Computed values

When Lu5Pt3 intermetallic [P63/mcm, No. 193] is calculated with r²SCAN, the magnetic moment is 0.00 μ_B/atom.

We ran r²SCAN on yttrium palladium hydride (Y2Pd6H) [Fm-3m, No. 225] and found that its magnetic moment is 0.00 μ_B/atom.

We ran r²SCAN on praseodymium nickel arsenide (PrNiAs2) [I-4m2, No. 119] (remark: 4f moments left out) and found that its magnetic moment is 0.00 μ_B/atom.

We ran r²SCAN on Ti4MoC3N2 [R-3m, No. 166] and found that its magnetic moment is 0.00 μ_B/atom.

We ran r²SCAN on Rh2Te [Cmcm] and found that its magnetic moment is 0.00 μ_B/atom.

We ran r²SCAN+rVV10 on RbAcSbH [P4/nmm, No. 129] and found that its magnetic moment is 0.00 μ_B/atom.

When cubic YOF [F-43m, No. 216] is calculated with r²SCAN+D4, the magnetic moment is 0.00 μ_B/atom.

We ran HSE06+D3 on YBi2O2Cl5 [Cmcm, No. 63] and found that its magnetic moment is 0.00 μ_B/atom.

When YbCu4Ag [F-43m] is calculated with r²SCAN, the magnetic moment is 0.00 μ_B/atom.

When LiGaO2 [I41/amd] is calculated with r²SCAN, the magnetic moment is 0.00 μ_B/atom.

When Pt4TlAs4P2 [C2/c, No. 15] is calculated with r²SCAN, the magnetic moment is 0.00 μ_B/atom.

We ran r²SCAN on Ca2SiO4 [P21/c, No. 14] and found that its magnetic moment is 0.00 μ_B/atom.